HSE06 hybrid DFT predicts that substitutional Tc on the Si site in beta-Si₃N₄ in P6₃/m, No. 176 (spin magnetic moments of 2 and 3 μB in charge states -3 and -4, respectively, metastable in charge state -3) (remark: one charge is never the lowest (negative U); an unsure charge correction) has a (3−/4−) CTL above the VBM of 3.73 eV and a (3−/4−) CTL below the CBM of 2.03 eV.

transition-state theory on PBEsol predicts that an isolated W adatom on Cu(111) whose top layer contains Ru at a fraction of 1/4 (remark: not checked against measurements; the adatom is metastable, as it's lower once it enters or rearranges the surface; the added element's arrangement is assumed; the prefactor is assumed, and may be tenfold off) has an exchange rate per path with a surface atom at 25 °C of 0.00023 s⁻¹, an exchange rate per path with a surface atom at 100 °C of 0.58 s⁻¹, an exchange rate per path with a surface atom at 250 °C of 4700 s⁻¹ and an exchange rate per path with a surface atom at 400 °C of 740000 s⁻¹.

DFT (PBEsol) predicts that TiAl in P4/mmm, No. 123 (L1₀, (001)[110] shear, other stresses relaxed) (remark: past the first instability in r2SCAN) has a τ_true at shear strain γ = 21% of 16.7 GPa, a τ_true at shear strain γ = 24.5% of 16.8 GPa and a τ_true at shear strain γ = 28% of 16.2 GPa.

r2SCAN meta-GGA predicts that substitutional Ca on the Ru site in RuSi in Pm3̄m, No. 221 (element-rich limits at μ_i = μ_i(pure element) or where a vacancy formation energy reaches zero, other compounds neglected) (remark: not checked against measurements; may not be converged with the cell's size) has a defect formation energy of dissolved Ca, Ru-rich chemical potentials, bulk Ca reference of 3.51 eV and a defect formation energy of dissolved Ca, Si-rich chemical potentials, bulk Ca reference of 3.24 eV.

HSE06-D3(BJ)//r²SCAN+rVV10 gives the etch step (*O)(*Si)(*SiCl)SiCl + Cl2(g) → (*O)(*SiCl)SiCl2 + *SiCl (Cl2 breaking the Si-Si back bond; O inserted in one of its back bonds) on Si(100)-(2×1), with one Cl on each dimer atom (1.18 nm² cell) (remark: its k-points omit Γ, so the gap may be too wide) a calculated initial thin-slab band gap including surface states of 2.16 eV, a pre-reaction highest occupied energy level of the slab with respect to vacuum of -6.58 eV, a slab LUMO energy vs. vacuum before the reaction step of -4.42 eV, a calculated E_g (thin slab with surface states, after the step, any gaseous product desorbed) of 2.09 eV, an E_HOMO − E_vac of the slab (after the step, any gaseous product desorbed) of -6.54 eV and a lowest unoccupied eigenvalue of the reacted slab, referenced to the vacuum level, with no gas-phase products present of -4.45 eV.

HSE06 hybrid DFT gives the N-C pair (N_O–C_N) in sinoite (Si₂N₂O) (charge +1, spin 1/2, about C1 symmetry, nucleus: O with 2 Si at 1.61 to 1.62 Å, 4.95 Å from the atom with the most spin) a ¹⁷O HFC principal value A_ii (lowest in magnitude) of -0.85 MHz, an intermediate-magnitude principal value of the ¹⁷O hyperfine tensor of -1.01 MHz, a largest-magnitude principal value of the ¹⁷O hyperfine tensor of -1.52 MHz and a core-polarization contribution to the ¹⁷O isotropic hyperfine coupling constant of 0.09 MHz.

HISS gives interstitial O in the SiO₂/Si(111) interface region (Δz = 0.5 Å into Si from interface 2, 2 Si bonded in the 0 state, 2 Si in the -2 state) (remark: one site in one model; shallow levels aren't counted) a most stable charge state over the full Si bandgap of 0.00 e.

r2SCAN meta-GGA gives the N-Hf pair (N_O–Hf_La) in A-La₂O₃ (charge 0, on the O site with 4 La at 2.37 to 2.45 Å, atom: O with 1 Hf at 2.02 Å and 3 La at 2.47 to 2.65 Å, 2.0 Å from the defect) a net Bader charge on O in the ground state of -1.36 e and a change in O Bader charge relative to the perfect crystal of 0.00 e.

DD-PBE0 on HSE06 geometries gives Zr on Al's site next to interstitial H in α-Al2O3 in R-3c (charge -1, spin 1/2, about C1 symmetry, nucleus: Al with 6 O at 1.82 to 1.98 Å, 3.63 Å from the atom with the most spin) (remark: the isotropic part lacks core polarization) a ²⁷Al isotropic hyperfine coupling constant of 16.4 MHz and a ²⁷Al anisotropic hyperfine constant b (A∥ = a + 2b) of 0.85 MHz.

HSE06 (partly with r²SCAN force constants) + T-matrix and Boltzmann transport predicts that interstitial As in wurtzite GaN in P63mc (charge +3, no free-carrier scattering, 1e20 defects/cm³) (remark: the same calculation in r2SCAN missed its lab check on dopants that give free carriers; the defect's scattering is probably a little low) has a mean defect scattering rate of 1 THz phonons of 0.18 ns⁻¹, a mean defect scattering rate of 1.5 THz phonons of 1.2 ns⁻¹, a mean defect scattering rate of 2 THz phonons of 7.2 ns⁻¹, a mean defect scattering rate of 3 THz phonons of 120 ns⁻¹, a mean defect scattering rate of 4 THz phonons of 150 ns⁻¹ and a mean defect scattering rate of 6 THz phonons of 150 ns⁻¹.

r²SCAN on HSE06 geometries predicts that Y on Hf's site next to a vacancy of O in HfSiO4 in I41/amd (charge 0, spin 1/2, about Cs symmetry, nucleus: Hf with 8 O at 2.09 to 2.27 Å, 3.64 Å from the atom with the most spin) (remark: this charge is never the stable one) has a Voronoi atomic spin population ρ of 0.010 electrons.

B3LYP-D4/C-PCM with 12 explicit outer waters gives aqueous [Co(C2H6NO)(H2O)4]²⁺ (octahedral, singlet, ligand bound by 1 alcohol O and 1 amine N; ligand, in any protonation state: ethanolamine) a mean Co–O bond length (alcohol O of the ligand) of 1.881 Å, an average Co–N(amine) bond length of 1.927 Å, a mean Co–O(water) bond distance of 1.944 Å, a no. of H-bonds donated to outer H₂O of 8 and a number of hydrogen bonds donated to the solute by outer-shell water molecules of 3.

TASK predicts that oxygen interstitial close to the amorphous Al₂O₃/amorphous InGaZnO₄ interface (in the amorphous InGaZnO₄ layer, 3.0 Å away from interface 2, 0 state bound to 1 In + 1 O + 1 Zn, -2 state to 1 Al + 2 In + 1 Zn) (remark: one site in one model; shallow levels aren't counted; includes a wider rearrangement of the stack; its depth differs with its charge) has a most stable defect charge state with the Fermi energy at the amorphous InGaZnO₄ valence-band edge of 0.00 e and a thermodynamically stable charge state for E_F at the a-InGaZnO₄ CBM of -2 e.

r2SCAN meta-GGA gives an O atom (bonded to 2 In and 2 Zn; 2.64 Å from the defect) at an O vacancy (charge +2; the missing O was bonded to 1 In and 3 Zn; nearest metals Zn at 2.2 Å, In at 2.3 Å, Zn at 2.3 Å, Zn at 2.9 Å and Zn at 3.7 Å) in amorphous In-Ga-Zn oxide (In:Ga:Zn = 5:1:6) (remark: not checked against measurements; a learned potential made the glass; includes a lasting rearrangement of the glass; without the cell's charged background, about 0.2 eV higher per unit of positive charge; with the core hole its sign may differ) an initial-state chemical shift of the O 1s binding energy from its mean in the defect-free film of 0.36 eV and an O 1s binding energy shift in the initial-state approximation, relative to the same atom without the defect of 0.42 eV.

HSE06 hybrid DFT predicts that the H-vacancy pair (Hᵢ–V_As) in GaAs (m = 0 μB (q = 0) and 1 μB (q = -1), metastable geometry for q = 0 and -1) (remark: one charge is never the lowest (negative U); from an extrapolated curve; such barriers missed their lab check, and real ones can be far lower) has an electron capture barrier from Marcus theory (initial charge state 0) of 0.05 eV.

r2SCAN meta-GGA gives an O atom (bonded to 2 In and 2 Zn; 3.84 Å from the defect) at interstitial H (charge -1; as a hydroxyl; nearest metals Zn at 2.3 Å, Zn at 2.4 Å, In at 2.8 Å, Zn at 3.0 Å and In at 3.0 Å) in a-InZnO (In:Zn = 1:2) (remark: such values missed their lab check; a learned potential made the glass; it may ionize in a larger cell; metals trap two of the electrons, and in HSE06 such forms are almost never as stable as charge +1; the sign means little, as η is near 1) a ¹⁷O quadrupolar coupling constant C_Q of 2.11 MHz and a quadrupole asymmetry parameter η of 0.94.